Calculated properties

We ran DFT (LDA) on NbPt intermetallic (No. 123) and found that its computed E$_{gap}$ is 0.00 eV. Experimentally, NbPt (phase not stated) has a band gap of 0 eV (a metal, no gap).

When InGaS$_{2}$ (indium gallium sulfide) (No. 31) (-2.4% [010] uniaxial strain, lateral dimensions fixed) is calculated with DFT (LDA), the computed E$_{gap}$ is 1.72 eV.

We ran r²SCAN0 on Ta$_{2}$WO$_{8}$ (tantalum tungsten oxide) (No. 8) and found that its computed E$_{gap}$ is 4.01 eV.

When RuCu$_{3}$ intermetallic (No. 47) is calculated with HISS, the computed E$_{gap}$ is 0.00 eV.

We ran TASK on Ga$_{2}$InSeTe$_{2}$ (No. 8) (-1.5% biaxial strain parallel to (001)) and found that its computed E$_{gap}$ is 1.84 eV.

When PtPdSe4 (C2/m) (+1.5% biaxial strain in the (100) plane, other dimensions held) is calculated with HSE06+D3(BJ), the computed E$_{gap}$ is 0.00 eV.

We ran DD-r²SCANH on SrYAgSe$_{3}$ (strontium yttrium silver selenide) (No. 63) and found that its computed E$_{gap}$ is 2.61 eV.

We ran DFT-HSE06 on Hf2PdIn (P4/mmm) (on the lattice of Hf2CuIn) and found that its computed E$_{gap}$ is 0.00 eV.

When Sn3GeO8 (Pmmm) is calculated with rev-vdW-DF2, the computed E$_{gap}$ is 0.23 eV.

When BaSO4 (Cmcm) is calculated with DFT-HSE06, the computed E$_{gap}$ is 7.47 eV.

When AlSe$_{3}$TeTlZn (No. 1) is calculated with GW (G0W0@r²SCAN), the computed E$_{gap}$ is 1.58 eV.

We ran HSE03 on LaIrGa$_{5}$ intermetallic (No. 123) and found that its computed E$_{gap}$ is 0.00 eV.

When Bi$_{3}$La$_{3}$SeTe$_{2}$Y$_{3}$ (No. 8) (P = 4 GPa) is calculated with DFT-HSE06, the computed E$_{gap}$ is 0.00 eV.

We ran DFT-HSE06 on NaInSe$_{2}$ (sodium indium selenide) (No. 164) and found that its computed E$_{gap}$ is 1.94 eV.

We ran HISS on Tl$_{2}$ZrF$_{6}$ (thallium zirconium fluoride) (No. 164) (+2% biaxial strain parallel to (0001)) and found that its computed E$_{gap}$ is 6.49 eV.

We ran DFT-HSE06 on Nb$_{2}$MoPt intermetallic (No. 123) (at the lattice parameters of Nb$_{2}$MoCu) and found that its computed E$_{gap}$ is 0.00 eV.